First-principles data

* 2H-niobium ditelluride in P6₃/mmc, 2D sheet, 3 monolayers: BEEF-vdW cleavage energy Ecl 0.29 J/m^2
* indium rhodium fluoride InRhF₆ in C2/m, 2D sheet, 2 monolayers: PET-MAD-S 1.6+D3(BJ) (machine-learned potential) cleavage energy Ecl 0.36 J/m^2
* Se₄TeZr in C2/m, 2D sheet, 2 monolayers: rVV10 cleavage energy Ecl 0.41 J/m^2
* GaTe in R-3m, sheet, 1 layer: r2SCAN+D3(BJ) cleavage energy Ecl 0.25 J/m^2